Computed values

At the r2SCAN+rVV10 level, Bi<sub>6</sub>Ga<sub>5</sub>In (P3m1) (at 4 GPa) shows a cell volume per atom of 30.2 Å3/atom. According to WC, Co<sub>2</sub>CaSi<sub>2</sub> (I4/mmm) has a computed band gap of 0.00 eV.